Crystal	Symmetry	System	Theory	Remark	Result
Zr3Pd2In	P4/mmm	(110) surface, 8.9 Å film	DFT-HSE06	-	computed E_gap 0.0 eV
Hf5In3	P4/mmm	(110) surface, 6.5 Å film	DFT-r2SCAN	-	surface formation energy 1.7 J/m^2
Cu2PS4 (100)	I-42m, #121	13.3 Å film	DFT-PBEsol	-	near-Fermi-level density of states (DOS, window half-width ≈ 0.2 eV) 0.852 states/eV per atom
In3GaP2As2	R3m, #160	Se_P (site 1 of 4), 1 in 12	DFT-r2SCAN	-	energy of substitution 0.2 eV
zinc-blende BeS	-	Co_Be, 1 in 27	DFT-r2SCAN	-	cell length a 4.889 Å; average of the 4 shortest interatomic distances from the doping site 2.235 Å; relative change in volume per atom 1.007 %
titanium chromium aluminum carbide (Ti3CrAl2C2)	P3m1, #156	V_Ti^0 (site 1 of 3), 32-atom cell	vdW-DF	-	near-Fermi-level density of states (DOS, window half-width ≈ 0.4 eV) 0.527 states/eV per atom; spin polarization near the Fermi level 3.10 %; maximum local spin moment 0.909 Bohr magnetons
intermetallic CoPt4Ni (110)	P4/mmm, #123	5.7 Å film	EAM (force field)	-	surface formation energy 2.4 J/m^2
barium tin telluride (BaSn2Te3)	Pmc2_1, #26	(110) facet, 12.3 Å film	DFT (LDA)	-	valence band maximum below the vacuum level 4.8 eV
CsCrTe2	R-3m	-	r2SCAN+rVV10	doubtful: it includes the strain energy of another functional's geometry	formation energy per atom -0.8 eV atom⁻¹
intermetallic Rh2Ni (10-10)	P-3m1, #164	6.8 Å film	DFT-HSE06	-	near-Fermi-level density of states (DOS, window half-width ≈ 0.2 eV) 0.550 states/eV per atom; spin polarization near the Fermi level -25.62 %; maximum local spin moment 1.155 Bohr magnetons
ordered Ge0.25Si0.75	Pmmn, #59	-	DFT-PBEsol	-	computed E_gap 0.4 eV
SnGe4	C2/m	Al substituting for Sn, 1 in 6	DFT (LDA)	doubtful: it includes the strain energy of another functional's geometry	energy of substitution -0.3 eV
intermetallic Sr2Sn2Bi	-	(110) film, about 9 Å thick (on the ordered crystal's own axes), with Ge for the outermost Sn	TM	doubtful	near-Fermi-level density of states (DOS, window half-width ≈ 0.2 eV) 0.686 states/eV per atom
ZrTa2SiC4	P3m1	Y substituting for Zr, 1 in 4	SCAN+rVV10	-	near-Fermi-level density of states (DOS, window half-width ≈ 0.4 eV) 0.399 states/eV per atom
Ca3Fe3Si2SbO14	P321, #150	Sb_Fe^0, 46-atom cell	PBEsol+DMFT	not the ground state	largest long-lived d-shell local moment in the paramagnetic state 4.761 Bohr magnetons; largest equal-time local magnetic moment of any d shell 4.784 Bohr magnetons
intermetallic TaCo2	Fd-3m, #227	Re_Ta, 1 in 8	DFT (LDA)	doubtful: it includes the strain energy of another functional's geometry	energy of substitution 0.5 eV
intermetallic Ga5Al7 (100)	C2/m, #12	19.7 Å film	HSE03	-	electron work function 4.2 eV
intermetallic Ag2Zn8Ga (100)	C2/m, #12	6.7 Å film	DFT-PBEsol	-	surface formation energy 1.1 J/m^2
niobium cobalt silicide (Nb2CoSi2)	C2/m, #12	-	DFT-PBEsol	-	near-Fermi-level density of states (DOS, window half-width ≈ 0.4 eV) 0.567 states/eV per atom
potassium copper sulfide (KCuS)	Pnma, #62	(001) facet, 6.2 Å film	DFT-PBEsol	-	surface formation energy 0.2 J/m^2
intermetallic LuNiAl2 (001)	Cmcm, #63	6.8 Å film	PBEsol+DMFT	-	largest long-lived d-shell local moment in the paramagnetic state 0.038 Bohr magnetons; largest equal-time local magnetic moment of any d shell 0.992 Bohr magnetons; quasiparticle mass renormalization 1.054
beryllium zinc sulfide (BeZn3S4)	I-42m, #121	(100) facet, 10.5 Å film	DFT (LDA)	-	electron affinity 5.3 eV
Y3Ag4InS8	C2/m	-	r2SCAN0	-	computed widest DOS gap near the Fermi level EF 2.973 eV; computed E_LUMO − E_HOMO 2.973 eV
Hf3Si	I4/mmm	-	revTPSS	-	near-Fermi-level density of states (DOS, window half-width ≈ 0.4 eV) 0.844 states/eV per atom
strontium gallium niobium oxide (Sr2GaNbO6)	I4/m, #87	-	MACE-MPA-0 (machine-learned potential)	-	formation energy per atom -2.8 eV atom⁻¹
ZrTiIr2Co2Zn2	P-4m2, #115	Na_Zr, 1 in 4	SevenNet-l3i5 (machine-learned potential)	-	energy of substitution 2.9 eV
intermetallic MnPt4Ni5 (110)	P4/m, #83	8.4 Å film	EV93	-	electron work function 4.2 eV
Zr8In2C3N3	P-3m1, #164	V_C^0 (site 1 of 2), 48-atom cell	DFT-PBEsol	-	near-Fermi-level density of states (DOS, window half-width ≈ 0.4 eV) 0.327 states/eV per atom
intermetallic Sc2ZrAl6	P6/mmm, #191	Hf_Zr, 1 in 6	r2SCAN+SOC	-	energy of substitution 0.3 eV
intermetallic Ir8Rh	-	(100) film, about 8 Å thick ({110} on the underlying cubic axes), with Ni for the outermost Ir	vdW-DF-cx	-	total magnetic moment per atom 0.2 μB per atom
Nb2Sn2Te5SSe2	Cm, #8	-	r2SCAN-L	doubtful: it includes the strain energy of another functional's geometry	formation energy per atom -0.4 eV atom⁻¹
α-MoB2	P6/mmm, #191	Lu_Mo, 25% Lu	PBEsol+DMFT	-	largest long-lived d-shell local moment in the paramagnetic state 0.192 Bohr magnetons; largest equal-time local magnetic moment of any d shell 1.743 Bohr magnetons